DFT results

CdI2-type PtSe₂, +2% axial strain in the [0001] direction | PBE+D3(BJ) | electronic DOS in a window of about ±0.2 eV centered on the Fermi energy 0.237 states/eV per atom | ⟨vF⟩ 4.507 10⁵ m/s | elastic strain energy 0.970 meV atom⁻¹ | uniaxial stress σ (positive in tension) 0.839 GPa
rhombohedral Ir₄Cd (R3̄m, #166) | vdW-DF | electronic DOS in a window of about ±0.2 eV centered on the Fermi energy 0.994 states/eV per atom
PdNiAg2 (Pmmm), +1.6% biaxial strain in the (010) plane | PBEsol | electronic DOS in a window of about ±0.2 eV centered on the Fermi energy 1.004 states/eV per atom | spin polarization near the Fermi level -59.61 % | largest atomic spin magnetic moment 0.432 μB | elastic strain energy 1.822 meV atom⁻¹ | mean biaxial stress (tension positive) 1.144 GPa
Heusler MnPd₂Ge | PBE | electronic DOS in a window of about ±0.2 eV centered on the Fermi energy 0.489 states/eV per atom | ⟨vF⟩ 5.700 10⁵ m/s | spin polarization near the Fermi level -11.56 % | largest atomic spin magnetic moment 3.814 μB
NbPtSe4 (P2/m), at 6 GPa | PBEsol | electronic DOS in a window of about ±0.2 eV centered on the Fermi energy 0.675 states/eV per atom
Heusler Co₂MnGa (Fm3̄m, #225) | PBEsol | electronic DOS in a window of about ±0.2 eV centered on the Fermi energy 0.544 states/eV per atom | ⟨vF⟩ 1.933 10⁵ m/s | spin polarization near the Fermi level 76.37 % | VRH shear modulus G 95.56 GPa | Hill Young's modulus EH 250.4 GPa | single-crystal elastic constant C11 277.4 GPa
monoclinic PtPd₂NiGe₄ (Pm, #6), -0.75% biaxial strain parallel to (001) | PBE | electronic DOS in a window of about ±0.2 eV centered on the Fermi energy 0.344 states/eV per atom | elastic strain energy 0.986 meV atom⁻¹ | mean biaxial stress (tension positive) -1.246 GPa
Zr4CN3 (Pm-3m), +2.4% biaxial strain in the (001) plane | PBEsol | electronic DOS in a window of about ±0.2 eV centered on the Fermi energy 0.300 states/eV per atom | elastic strain energy 25.44 meV atom⁻¹ | mean biaxial stress (tension positive) 13.29 GPa
rhombohedral Ti₃VC₂N₂ (R3m, #160), (0001) biaxial strain, ε∥ = -4.5%, ε⊥ = 0 | r2SCAN | electronic DOS in a window of about ±0.2 eV centered on the Fermi energy 0.364 states/eV per atom | elastic strain energy 95.49 meV atom⁻¹ | mean biaxial stress (tension positive) -38.69 GPa
orthorhombic WMoN₂ (Pmm2, #25), +0.75% axial strain in the [010] direction | r2SCAN | electronic DOS in a window of about ±0.2 eV centered on the Fermi energy 0.507 states/eV per atom | ⟨vF⟩ 5.476 10⁵ m/s | elastic strain energy 1.081 meV atom⁻¹ | uniaxial stress σ (positive in tension) 4.511 GPa
FePt2Ni2 (Imm2) | PBE | electronic DOS in a window of about ±0.2 eV centered on the Fermi energy 1.067 states/eV per atom | spin polarization near the Fermi level -61.08 % | largest atomic spin magnetic moment 2.973 μB
tetragonal Mg₄As₂S (P4/mmm, #123) | optB88-vdW | electronic DOS in a window of about ±0.2 eV centered on the Fermi energy 0.401 states/eV per atom
orthorhombic WGe (Pmma, #51) | PBEsol | electronic DOS in a window of about ±0.2 eV centered on the Fermi energy 0.928 states/eV per atom | Drude plasma energy ħω_p averaged over directions 6.956 eV | direction-averaged resistivity scaling figure of merit (ρ0λ) 6.177 10⁻¹⁶ Ω m²
SbVS4 (P-6m2) | PBE+D3(BJ) | electronic DOS in a window of about ±0.2 eV centered on the Fermi energy 0.537 states/eV per atom | spin polarization near the Fermi level -28.63 % | largest atomic spin magnetic moment 0.743 μB
tetragonal Hf₃BC₂ (I4/mmm, #139), external pressure of 4 GPa | rSCAN | electronic DOS in a window of about ±0.2 eV centered on the Fermi energy 0.252 states/eV per atom
hexagonal Ti₂InC (P6₃/mmc, #194), external pressure of 12 GPa | r2SCAN | electronic DOS in a window of about ±0.2 eV centered on the Fermi energy 0.279 states/eV per atom